Simulation summary

Crystal; Symmetry; Case; lab value; Theory; Result
Ba2IrCl; R-3m; -; -; r²SCAN+rVV10; "ρ 6.45 g/cm³; energy relative to the most stable decomposition products 103 meV atom⁻¹; energy of cohesion 4.53 eV per atom"
Nb-Ni-In compound Nb2Ni2In; Cmmm; no spin; -; r²SCAN; "ρ 9.02 g/cm³; energy of cohesion 5.08 eV per atom; density of states at the Fermi level 0.573 per eV per atom"
potassium vanadium chloride KVCl3; P-1; -; -; r²SCAN+rVV10; "ρ 2.71 g/cm³; energy relative to the most stable decomposition products -19 meV atom⁻¹; energy of cohesion 3.97 eV per atom"
zinc hafnium nitride ZnHfN2; P3m1; -; -; r²SCAN+rVV10; "ρ 9.44 g/cm³; energy relative to the most stable decomposition products -66 meV atom⁻¹; energy of cohesion 5.72 eV per atom"
Ce3Y4O12; P-1; -; -; r²SCAN; "ρ 5.86 g/cm³; energy relative to the most stable decomposition products 22 meV atom⁻¹; energy of cohesion 7.07 eV per atom"
BiLaOSe2; P4/nmm; -; -; r²SCAN; "ρ 6.84 g/cm³; energy relative to the most stable decomposition products -5 meV atom⁻¹; energy of cohesion 4.74 eV per atom"
double perovskite ReFeCa2O6; -; -; -; r²SCAN; "ρ 6.07 g/cm³; energy relative to the most stable decomposition products 42 meV atom⁻¹; energy of cohesion 5.72 eV per atom"
Ir-Sn compound IrSn4; I41/acd; -; -; PBE; "ρ 9.27 g/cm³; energy relative to the most stable decomposition products 7 meV atom⁻¹; energy of cohesion 4.18 eV per atom; density of states at the Fermi level 0.37 per eV per atom"
Ti3ZnN; Pm-3m; -; -; r²SCAN; "ρ 5.43 g/cm³; energy relative to the most stable decomposition products 23 meV atom⁻¹; energy of cohesion 5.04 eV per atom; density of states at the Fermi level 0.61 per eV per atom"
Cd3MnS4; P-43m; -; -; r²SCAN; "ρ 4.42 g/cm³; energy relative to the most stable decomposition products 12 meV atom⁻¹; energy of cohesion 3.16 eV per atom"
CsCl-type AlPd; -; no spin; AlPd (cubic, Pm-3m): density 7.812 g/cm³ (phase stable above 1128 K, X-ray); PBE; "ρ 7.61 g/cm³; energy of cohesion 4.44 eV per atom; density of states at the Fermi level 0.32 per eV per atom"
SnCs2As2O6; P-3m1; -; -; r²SCAN+rVV10; "ρ 5.34 g/cm³; energy relative to the most stable decomposition products 4 meV atom⁻¹; energy of cohesion 4.31 eV per atom"
iron rhodium fluoride FeRhF6; R-3; -; -; PBE; "ρ 4.28 g/cm³; energy relative to the most stable decomposition products 17 meV atom⁻¹; energy of cohesion 4.04 eV per atom"
strontium niobium vanadium oxide SrNb2V2O11; Cm; -; -; r²SCAN; "ρ 3.86 g/cm³; energy relative to the most stable decomposition products -2 meV atom⁻¹; energy of cohesion 6.32 eV per atom"
cubic lanthanum cobalt manganese oxide; -; -; -; PBE; "ρ 6.96 g/cm³; energy of cohesion 6.02 eV per atom"
NH4WCl4; C2; -; -; r²SCAN+rVV10; "ρ 3.63 g/cm³; energy of cohesion 3.59 eV per atom"
ScSbO4; I-4m2; -; -; r²SCAN; "ρ 4.80 g/cm³; energy relative to the most stable decomposition products 46 meV atom⁻¹; energy of cohesion 5.50 eV per atom"
rock-salt cadmium(II) sulfide; -; -; CdS (P63mc): density 4.9 g/cm³, cohesive energy 132 kcal/mol; r²SCAN+rVV10; "ρ 6.00 g/cm³; energy relative to the most stable decomposition products 38 meV atom⁻¹; energy of cohesion 2.95 eV per atom"
half-Heusler SnPtTi; -; -; -; r²SCAN; "ρ 10.13 g/cm³; energy relative to the most stable decomposition products -258 meV atom⁻¹; energy of cohesion 5.45 eV per atom"
NaLuW; I-4; -; -; r²SCAN; "ρ 7.83 g/cm³; energy relative to the most stable decomposition products 6 meV atom⁻¹; energy of cohesion 6.39 eV per atom"
VMnH4; P4/mmm; -; -; r²SCAN; "ρ 4.52 g/cm³; energy relative to the most stable decomposition products -7 meV atom⁻¹; energy of cohesion 3.04 eV per atom; density of states at the Fermi level 0.19 per eV per atom"
copper monobromide; P-43n; -; CuBr (F-43m): density 5.1 g/cm³; r²SCAN+D4; "ρ 5.81 g/cm³; energy relative to the most stable decomposition products 163 meV atom⁻¹"
Nb-Tc-Al compound NbTc2Al; Fm-3m; -; -; r²SCAN; "ρ 8.73 g/cm³; energy of cohesion 6.05 eV per atom; density of states at the Fermi level 0.895 per eV per atom"
iron(IV) fluoride; P-1; -; -; PBE; "ρ 3.06 g/cm³; energy relative to the most stable decomposition products 20 meV atom⁻¹; energy of cohesion 3.82 eV per atom"